Computed values

crystal; symmetry; case; method; result; expt.
stannite-type Ag2ZnGeS4; -; -; DFT (LDA); formation energy -0.46 eV/atom; Ag2ZnGeS4 (phase not stated): formation enthalpy = -448.9 kJ/mol (298.15 K, from equilibrium with GeS, Ge and ZnS, extrapolated from about 500 K, EMF of galvanic cells)
Sc2PdCu2; I4/mmm; -; AM05; DOS within ~0.2 eV of EF 0.451 states/eV per atom; -
Ti2SSe2Te; P3m1; -; HSE06+D3(BJ); "DOS within ~0.2 eV of EF 0.228 states/eV per atom; G_VRH 34.38 GPa; Young's modulus E in the Hill approximation 82.66 GPa; elastic stiffness coefficient c11 126.4 GPa; elastic stiffness coefficient c12 27.42 GPa; elastic stiffness coefficient c13 16.48 GPa"; -
ZnHg3S3Te; Pmn21; -; DFT-r2SCAN; atomic volume 26.4 A^3/atom; -
TiCu2Zn; Fm-3m; at the lattice parameters of ZrCu2Zn; DFT-PBEsol; compression modulus 85 GPa; -
SrMgC2O6; R-3; +2% biaxial strain in the (0001) plane; r2SCAN+D3(BJ); calculated direct band gap 5.890 eV; -
Sc3N2; R-3m; -; DFT-HSE06; lowest optical-branch frequency at the BZ center (negative for an imaginary mode) 132.8 cm-1; -
Be5Ti; P6/mmm; -; optPBE-vdW; "basal-plane ρλ 15.94 10⁻¹⁶ Ω m²; ρ0 × λ (∥ c) 22.03 10⁻¹⁶ Ω m²; isotropic Poisson ratio (VRH) 0.118; longitudinal wave velocity of the polycrystalline aggregate 10.41 km s⁻¹; transverse elastic wave velocity in the polycrystal 6.852 km s⁻¹; elastic-constant Debye temperature TD 1054 K"; -